| compound | symmetry | system | functional | remark | result |
|---|---|---|---|---|---|
| oxidation in aqueous solution of the Si-Si bond in SiHF-Si on an edge of a ten-silicon-atom cage capped with H, mimicking a (100) face, by CH3C(O)OOH together with HF | - | 3 further explicit waters, etchant at 1 mol/L, its parts already together, multistep oxidation | ωB97M-V/C-PCM//B3LYP-D4 | this method missed its lab check; in ωB97M-V/SMD it lies below a neighboring minimum, so is no barrier from that side | first transition-state free energy with respect to infinitely separated reactants (silicon–oxygen bond formation and hydrogen transfer, 25 °C) 55.4 kJ/mol |
| W at the Al site of the Σ3 (112) symmetric tilt grain boundary about [1-10] in L1₂ Al3Sc | - | 1.22 solute atoms per nm² | LAK + Landauer transport | the same calculation in r2SCAN missed its lab check on pure metals' clean boundaries; may not be converged | impurity-induced excess boundary resistance (resistance × area) 0.030 fΩ m²; Sharvin-corrected specific resistance 1.81 fΩ m²; mean electron reflectivity 50.3 %; Landauer G/A 0.2786 ×10¹⁵ S/m² |
| non-crystalline Ga-Zn oxide of metal composition Ga:Zn = 1:1 | - | O atom (bonded to 2 Ga and 1 Zn; to 2 Ga and 2 Zn without the defect; 2.29 Å from the defect) at an O vacancy (charge +2; the missing O was bonded to 2 Ga and 2 Zn; nearest metals Ga at 2.2 Å, Zn at 2.4 Å, Zn at 2.5 Å, Ga at 2.6 Å and Ga at 3.2 Å) | HSE06 on r2SCAN geometries | such values missed their lab check; a learned potential made the glass | C_Q (e²qQ/h) of ¹⁷O 5.38 MHz |
| MgO (magnesium oxide) | Fm-3m, cubic | Rh(Mg) center, net spin 0 μB at charge +1 and 1 μB at charge 0 | DD-r2SCAN | such values missed their lab check | vertical emission energy for radiative electron capture at charge state +1 2.25 eV; E_abs for electron photoemission to the conduction band from q = 0 (vertical) 5.72 eV; vertical emission energy for radiative hole capture at charge state 0 2.90 eV; E_opt (vertical), hole photoionization to the valence band from charge +1 6.37 eV |
| non-crystalline In–Ga–Zn oxide with [In]:[Ga]:[Zn] = 3:2:1 | - | O atom (bonded to 2 In and 1 Ga; 2.87 Å from the defect) at an O vacancy with one H 2.8 Å away (charge -1; as H on metal; the missing O was bonded to 4 In; the metals nearest to the vacant site are In at 1.7 Å, In at 2.0 Å, In at 2.2 Å, In at 2.4 Å and Ga at 3.4 Å) | HSE06 on r2SCAN geometries | such values missed their lab check; a learned potential made the glass; it may ionize in a larger cell; metals trap two of the electrons, and in HSE06 such forms are almost never as stable as charge +1 | C_Q (e²qQ/h) of ¹⁷O 6.02 MHz |
| monoclinic hafnia | - | nearest-neighbor In(Hf)–Ti(Hf) pair, charge 0, spin 1/2, about C1 symmetry, nucleus: In with 7 O at 2.10 to 2.40 Å, part of the defect, 2.34 Å from the atom with the most spin | HSE | a lower, rearranged state exists | NQCC of ¹¹⁵In 131 MHz; asymmetry parameter η 0.65; site spin magnetisation (Voronoi-cell integration) -0.003 electrons; l = 0 projected spin population in the atom's PAW sphere -0.002 electrons; PAW-sphere p spin population of the atom -0.003 electrons; integrated d spin density inside the atomic PAW sphere -0.001 electrons |
| wurtzite gallium nitride | P63mc, hexagonal | nearest-neighbor Al(Ga)–Mn(Ga) pair, charge 0, spin 2, about Cs symmetry, nucleus: Ga with 4 N at 1.94 to 1.97 Å, 3.15 Å from the atom with the most spin, mean of 2 alike | DD-PBE0 on HSE06 geometries | the isotropic part lacks core polarization | Fermi contact term for ⁶⁹Ga 11.9 MHz; ⁶⁹Ga anisotropic hyperfine parameter b (A∥ = a + 2b) 0.75 MHz |
| gas-phase silylation Pt(CH3)3Cp + SiH4 → Pt(SiH3)(CH3)2Cp + CH4 | - | - | PBE0-D3(BJ) on a saddle from the learned potential OrbMol-v2 | not checked against measurements; DFT didn't confirm this saddle | Eel(TS) − Eel(separated reactants) for singlet step 2 of 2 102.1 kJ/mol |
| hafnon (hafnium silicate) | - | nearest-neighbor B(Si)–B(Si) pair, charge -1, spin 1/2, about C1 symmetry, nucleus: B with 4 O at 1.50 to 1.51 Å, part of the defect, 3.53 Å from the atom with the most spin | HSE | this charge is never the stable one; in a test radical the isotropic part was over 25% off the all-electron value | principal ¹¹B hyperfine coupling constant of smallest magnitude 0.35 MHz; middle ¹¹B hyperfine tensor eigenvalue (ordered by magnitude) -1.11 MHz; principal ¹¹B hyperfine coupling constant with the largest absolute value -1.40 MHz; core-polarization correction to the ¹¹B Fermi-contact hyperfine coupling 0.07 MHz |
| Cl-covered Ge(110) | - | reaction PH3(g) + Cl* → PH2* + HCl(g) (exchange with a surface group; the two bonds swap partners) at a surface Ge atom, 1.36 nm² cell | r2SCAN+rVV10 | not checked against measurements; includes the strain of a crowded layer | energy barrier measured from the adsorbed state 2.11 eV; transition state energy with respect to the isolated reactants 1.90 eV; reverse barrier height with respect to the products in their adsorbed state 2.05 eV; overall barrier height, largest energy difference between any state and a later, higher one, counting desorption 2.11 eV |
| face-centered cubic cobalt | - | Ga(Co) center | GGA-PBEsol | the same calculation in RPBE missed its lab check | V_rel 2.1 Å³; formation energy sensitivity to equibiaxial tensile strain in the (111) plane, ∂E_form/∂ε -45 meV/%; strain coefficient of the formation energy for uniaxial stress along [100], tension positive -8 meV/% |
| hydroxylated m-ZrO2(-111) at a bridging OH coverage of 4.5 nm⁻² | - | O atom (bonded to C, and to Zr of the surface) of intact adsorbed EtCOOH, coverage 0.75 per nm² | r2SCAN+rVV10 | at best metastable, as a reacted form is lower; a bond of the surface opens | internuclear distance of the oxygen-carbon bond 1.25 Å; adsorbate–substrate bond distance d(O–Zr) 2.22 Å; vertical offset Δz from the highest non-H atom of the pre-adsorption surface 0.7 Å |
| wurtzite zinc oxide | - | nearest-neighbor Va(Zn)–H(i) pair, net spin 1 μB at charge 0 and 0 μB at charge -1 | HISS + one-dimensional multiphonon theory with HSE06 coupling | such values missed their lab check badly, and real capture can be far faster | electron capture cross section by direct multiphonon emission at 300 K for the defect in charge state 0 7.2e-20 cm² |
| theta-aluminum oxide | - | Hf(Al) center, on the Al site with 6 O neighbours at a mean 1.93 Å, net spin 1 μB at charge 0 and 0 μB at charge -1 | r²SCAN | - | mass-weighted structural difference ΔQ = (Σ mi ΔR_i²)^½ between charge states 0 and -1 2.49 amu^½ Å; largest atom displacement on changing charge state, 0/-1 0.28 Å |
| chemisorbed atomic H on an Ru(10-15) surface carrying 1.8 × 10¹⁴ cyclohexa-1,3-diene molecules per cm² | - | 1.69 nm² cell, chd: 1,3-cyclohexadiene | RPBE//rev-vdW-DF2 | the same calculation in rev-vdW-DF2 missed its lab check on clean surfaces | reaction energy of formation from gaseous H2 -0.49 eV |
| Si2N2O (disilicon dinitride oxide) | Cmc21, orthorhombic | Ti(Si) center, net spin 1 μB at charge -1 and 2 μB at charge -2 | HISS | one charge is never the lowest (negative U) | mass-weighted structural difference ΔQ = (Σ mi ΔR_i²)^½ between charge states -1 and -2 1.68 amu^½ Å; largest atom displacement on changing charge state, -1/-2 0.24 Å |